Simulation summary

AgZrF$_6$ [P-1, #2]
functional: r²SCAN
second-order elastic constant C$_{44}$: 19.4 GPa
second-order elastic constant C$_{55}$: 27.0 GPa
second-order elastic constant C$_{66}$: 12.6 GPa
second-order elastic constant C$_{14}$: 11.9 GPa
second-order elastic constant C$_{15}$: -2.9 GPa
second-order elastic constant C$_{16}$: 4.2 GPa

NbRuB [P-62m, #189]
functional: r²SCAN
unscreened free-electron (Drude) plasma energy: 3.92 eV
lowest bare plasma energy over all polarisations: 2.26 eV
solar absorptance of an opaque sample: 44 %
T$_{lum}$ (film thickness 10 nm): 14 %
width of the hyperbolic frequency range: 0.00 eV
mean imaginary part of the interband dielectric function from 800 to 2500 nm: 26

PaF5 [I4/m]
functional: HSE06
calculated bandgap energy: 6.57 eV

LaNiAuGa$_2$ [P4/nmm, #129]
functional: r²SCAN
reflectance (λ = 450 nm): 47 %
reflectance (λ = 550 nm): 57 %
reflectance (λ = 633 nm): 61 %
reflectance (λ = 650 nm): 61 %

SrMg$_{30}$TiO$_{32}$ [P4/mmm, #123]
functional: r2SCAN+U
electron band mass: 0.37 mₑ

Zr$_2$Zn$_3$Al [Fmmm, #69]
functional: r²SCAN
formation energy: -0.43 eV atom⁻¹

ZnCrIrO$_6$ [P4$_2$nm, #102]
functional: r²SCAN
atomisation energy per atom including spin-orbit effects: 4.53 eV atom⁻¹

Pd$_3$PtSb [C2/m, #12]
functional: r²SCAN
σ$_{abs}$/V for a small spherical nanoparticle in water at λ = 400–700 nm: 19 μm²/μm³
σ$_{abs}$/V for a small spherical nanoparticle in water at λ = 700–1350 nm: 4.7 μm²/μm³